First-principles data

formula	case	functional	remark	result
bare NiAl(110)	surface Ni atom (bonded to 6 Al and 4 Ni, and to Zr of the adsorbate; 0.1 Å below the adsorbate-free surface's top heavy atom) beside intact adsorbed Zr(NMe2)4, coverage 1.08 per nm²	r2SCAN on r2SCAN+rVV10 geometries	-	ground-state Bader charge of Ni -2.00 e; Ni Bader charge (core-hole state, incl. hole charge) -1.25 e
NiSi(010) (clean surface, Pnma indexing, b = shortest axis)	Ni atom (in C3NiO3; bonded to 3 C, and to Si and 2 Ni of the surface) of reacted Ni(CO)4 (split into C3NiO3 (on Ni and Si) and CO (on Ni)), θ = 0.89 nm⁻²	r2SCAN on r2SCAN+rVV10 geometries	the thin slab distorts; the surface is metastable, as it has a lower form; other products may be lower	ground-state Bader charge of Ni 0.23 e; Ni Bader charge (core-hole state, incl. hole charge) 0.37 e; Bader electron gain ΔN of the adsorbate in response to core ionization (overestimates the transferred charge) 0.76